formula  system  functional  Wiberg bond order between the central Ga and the leaving Sb  IAO charge on the central Ga atom [e]  IAO partial charge of the leaving antimony atom [e]
TS3 for Ga–Sb cleavage by HBr in the GaSb cluster model Ga(OH)2(H2O)-SbH2 in aqueous solution  3 further explicit waters, etchant at 1 mol/L, its parts already together, a path on which the metal first binds the new group; at this point: Ga-Sb breaks  ωB97M-V/SMD//B3LYP-D4  0.44  1.03  0.52